First-principles data

With GGA-PBEsol, we obtain for polar orthorhombic (Pca21) ZrO2 with Sn on 25% of the cation sites (stress-free, one quasi-random Zr24Sn8O64 cell) a tr(ε^S)/3 (static, relative) of 26.6, a static dielectric constant along the long a axis at fixed strain of 20.4, a static dielectric tensor component ε22 at constant strain of 27.9 and a static dielectric constant along the polar c axis at fixed strain of 31.7.
Calculations on orthorhombic Pca2₁ HfO2 ((001) film at -2% biaxial strain) with r2SCAN+rVV10 (remark: not checked against measurements) yield a tr(ε^S)/3 (static, relative) of 19.5, a static dielectric constant perpendicular to the film plane at constant strain of 20.4, an average high-frequency dielectric constant ε∞ of 4.75, a static dielectric constant along the long a axis at fixed strain of 17.4, a static dielectric tensor component ε22 at constant strain of 20.7 and a static dielectric constant along the polar c axis at fixed strain of 20.4.
Calculations on SrTiO3 perovskite ((001) film at +1% biaxial strain, space group Ima2, pseudocubic axes a ≤ b, single domain at 0 K and fixed strain) with GGA-PBEsol (remark: the same calculation in r2SCAN+rVV10 missed its lab check; a very soft mode makes the permittivity uncertain normal to the film; the cell is polar, so this may be a frozen ferroelectric's response; omits the quantum motion that keeps real SrTiO3 non-polar) yield an orientationally averaged static dielectric constant of 169, a static dielectric constant perpendicular to the film of 248, a static dielectric constant along a of 128, a static permittivity in the b direction of 130 and a static permittivity εc of 248.
With DFT-LDA, we obtain for t-phase (P42/nmc) ZrO2 with Si dopants on 6.25% of cation sites filling adjacent cation planes in turn, planes normal to c in the polar phase (stress-free, Zr30Si2O64 cell) (remark: the same calculation in r2SCAN+rVV10 missed its lab check) a tr(ε^S)/3 (static, relative) of 33.1, a lowest eigenvalue of the clamped static dielectric tensor of 28.8, a second-largest principal static permittivity at constant strain of 31.6 and a highest principal static relative permittivity at constant strain of 38.9.